Calculated properties

MACE-MPA-0 (machine-learned potential) gives the zinc-blende cadmium oxide (110) surface (9.0 Å film) a surface energy per unit area of 0.72 J/m². Measurements on CdO (Fm-3m) find a mean surface energy of 0.5 J/m² (rough surface enthalpy from heat of dissolution of powder, heat of solution calorimetry).

DFT-r2SCAN gives CuAg7O4 (R-3m) a calculated maximum gap around the Fermi energy of 0.296 eV and a calculated gap between the highest occupied and lowest unoccupied levels of 0.296 eV.

DFT-PBE gives MgScGaO4 (R3m) (remark: doubtful) a reciprocal of the direction-averaged inverse hole effective mass of 1.500 m_e.

DFT-PBEsol predicts that the (100) surface of HfTiO4 (hafnium titanate) (P2_1) (9.7 Å film) has a surface energy per unit area of 1.44 J/m².

DFT (LDA) gives Sc2TaNbO8 (C2) a calculated band gap of 3.28 eV.

PBEsol+D3(BJ) gives InGa3Se4 (P21/m) a calculated band gap of 0.66 eV.

rev-vdW-DF2 predicts that the (0001) surface of beta-Si3N4 (P63/m) (5.8 Å film) has a VBM depth below vacuum of 6.36 eV.

DFT-PBEsol gives In2GaAlN4 (R3m) a ΔEf of -0.44 eV/atom.